| Compound | Symmetry | System | Functional | Remark | Ionization potential [eV] |
|---|---|---|---|---|---|
| BiSbSeTe2 | R3m, rhombohedral | two-dimensional structure, 3 layers | PBE+D3(BJ) | doubtful | 4.9 |
| rubidium sulfide Rb2S3 | Cmc21, orthorhombic | (1 0 0) face, 14.7 Å film | HSE06@PBE | - | 5.2 |
| hafnium titanium sulfide Hf3TiS8 | P2/m, monoclinic | two-dimensional structure, 1 layer | r2SCAN+D3(BJ) | - | 6.5 |
| CdZnSeTe | R3m | (11-20) surface, 8.6 Å film | HSE06 | - | 6.0 |
| BiSbTeSe2 | - | sheet | PW91 | doubtful | 5.4 |
| hexagonal diamond Si | - | (11-20) face, 7.7 Å film, hydrogen-capped | PBEsol | - | 4.9 |
| Ga6Te2SeS3 | - | sheet | r2SCAN | doubtful | 6.0 |
| WSSe | P-3m1 | sheet, 2 layers | PBE+D3(BJ) | - | 5.6 |
| Ga2Al3P2As3 | Imm2, orthorhombic | (1 0 0) face, 7.9 Å film | PBEsol | - | 5.3 |
| KBiS2 | R-3m | (11-20) surface, 8.3 Å film | PBEsol+D3(BJ) | - | 4.4 |
| BiSbBr6 | R3 | sheet, 3 layers | PBE0@PBE | - | 7.5 |
| O'3-NaNiO2 | C2/m | (100) surface, 5.0 Å film | PBEsol | - | 6.5 |